Within LDA against the same mixture, TiMoB4 (P6/mmm) (compare: mixture) is found to have a ΔE_LDA vs. competing-phase mixture of 55 meV per atom.